First-principles data

Ti6Ge2Ta (P-62m); r2SCAN meta-GGA; C33 137.5 GPa; C44 80.22 GPa; Voigt-Reuss-Hill Poisson ratio ν_VRH 0.301; longitudinal wave speed cL in a polycrystal 5.520 km s⁻¹; transverse wave speed cT in a polycrystalline solid 2.943 km s⁻¹; Debye temperature (elastic) 380.6 K
ordered ZrCuGe0.5Si0.5Sb (P-4m2); HSE06 hybrid DFT; C33 128.9 GPa; C44 62.80 GPa; Voigt-Reuss-Hill Poisson ratio ν_VRH 0.265; longitudinal wave speed cL in a polycrystal 5.060 km s⁻¹; transverse wave speed cT in a polycrystalline solid 2.861 km s⁻¹; Debye temperature (elastic) 358.6 K
MoPd5Si4 (P4/mmm); DFT (PBEsol); C33 236.7 GPa; C44 47.22 GPa; Voigt-Reuss-Hill Poisson ratio ν_VRH 0.404; longitudinal wave speed cL in a polycrystal 5.313 km s⁻¹; transverse wave speed cT in a polycrystalline solid 2.137 km s⁻¹; Debye temperature (elastic) 299.5 K
LaPdAl5 (P4/mmm); DFT (PBEsol); C33 182.5 GPa; C44 51.03 GPa; Voigt-Reuss-Hill Poisson ratio ν_VRH 0.230; longitudinal wave speed cL in a polycrystal 5.867 km s⁻¹; transverse wave speed cT in a polycrystalline solid 3.472 km s⁻¹; Debye temperature (elastic) 427.4 K
Hf5Zn2Al (I4/mmm); DFT (PBEsol); C33 140.8 GPa; C44 84.00 GPa; Voigt-Reuss-Hill Poisson ratio ν_VRH 0.311; longitudinal wave speed cL in a polycrystal 3.952 km s⁻¹; transverse wave speed cT in a polycrystalline solid 2.070 km s⁻¹; Debye temperature (elastic) 260.5 K
CdMg5S6 (P3m1); r2SCAN meta-GGA; C33 102.7 GPa; C44 17.70 GPa; Voigt-Reuss-Hill Poisson ratio ν_VRH 0.349; longitudinal wave speed cL in a polycrystal 5.867 km s⁻¹; transverse wave speed cT in a polycrystalline solid 2.829 km s⁻¹; Debye temperature (elastic) 332.6 K
ordered ScP0.5As0.5 (P63/mmc); r2SCAN meta-GGA; C33 190.5 GPa; C44 77.59 GPa; Voigt-Reuss-Hill Poisson ratio ν_VRH 0.224; longitudinal wave speed cL in a polycrystal 6.720 km s⁻¹; transverse wave speed cT in a polycrystalline solid 4.010 km s⁻¹; Debye temperature (elastic) 487.4 K
ordered LiNbSe0.5Te1.5 (P3m1), at 4 GPa; DFT (PBEsol); C33 110.6 GPa; C44 53.24 GPa; Voigt-Reuss-Hill Poisson ratio ν_VRH 0.244; longitudinal wave speed cL in a polycrystal 4.538 km s⁻¹; transverse wave speed cT in a polycrystalline solid 2.642 km s⁻¹; Debye temperature (elastic) 323.0 K